Compound	Case	Method	Remark	Intrinsic-atomic-orbital (IAO) charge of F (ground state) [e]
Al2O3 on GaN(0001)	added F atom (bonded to 2 Ga at 2.06 to 2.16 Å with an angle of 121°; 1.3 Å into the GaN from the interface at the Ga face (0001) of GaN) at an N vacancy with added F (charge +2; 1.3 Å into the GaN from the interface at the Ga face (0001) of GaN) in a stack	HSE06	one small model of the interface; the glass has partly ordered	-0.45
Si2N2O on (001) silicon	added F atom (bonded to 1 Si at 1.57 Å; 3.0 Å into the amorphous Si2N2O from the interface) at a Si dangling bond (backed by two N and one O) with added F (charge 0; 3.2 Å into the amorphous Si2N2O from the interface) in a stack	HSE06	one small model of the interface	-0.53